{"formula": "Ba2TiMnO6", "sg": "P4/mmm", "xc": "GGA-PBEsol", "remark": "not the ground state", "net moment [μB per atom]": 0.30}